We ran HSE06 ΔSCF on r2SCAN geometries on an In atom (with a share of the trapped electrons; neighbours O at 2.11, 2.14, 2.19 and 2.27 Å; nearest metal In at 2.87 Å; 4.05 Å from the defect) at interstitial H (charge -1; as a hydroxyl; nearest metals Zn at 2.5 Å, Zn at 2.6 Å, In at 2.7 Å, In at 2.7 Å and In at 2.8 Å) in a-In-Zn-O (cation ratio In:Zn = 5:1) (remark: not checked against measurements; a learned potential made the glass; it may ionize in a larger cell; metals trap two of the electrons, and in HSE06 such forms are almost never as stable as charge +1; without the cell's charged background, about 0.2 eV higher per unit of positive charge) and found that its ΔE_B(In 3d) with respect to the pristine-film In average is -0.57 eV.